First-principles data

When Zn on Si's site in 3C-SiC (space group F-43m) (3C polytype, charge 0, spin 1, about C3v symmetry, nucleus: C with 3 Si at 1.85 to 1.87 Å and 1 Zn at 2.09 Å, with the most spin, mean of 3 alike) is calculated with hybrid DFT (HSE06), the isotropic ¹³C hyperfine coupling constant is 21.2 MHz, the ¹³C anisotropic hyperfine parameter b (A∥ = a + 2b) is 18.4 MHz, the Voronoi spin population of the atom is 0.400 electrons, the s-orbital spin population in the atom's PAW sphere is 0.013 electrons and the PAW-sphere p spin population of the atom is 0.220 electrons.